First-principles data

* SiGe3C4 (Cm): PBEsol energy of formation 0.2 eV per atom
* NaLi3C4N4 (Pm): LDA (remark: doubtful: it includes the strain energy of another functional's geometry) energy of formation -0.2 eV per atom
* PbGeSi14C4 (P1): PBEsol (remark: doubtful: it relaxed to a cell whose proportions differ from the given one's by over 8%) density of states within about 0.4 eV of the Fermi level 0.087 states/eV per atom, energy of mixing from GeSi7C2 and PbSi7C2 in the Cm structure 0.483 meV/atom
* Mo5CrC6 (Imm2), P(C) center (next to 1 Cr and 5 Mo), 1/12 substitution: HSE06 substitution energy 0.6 eV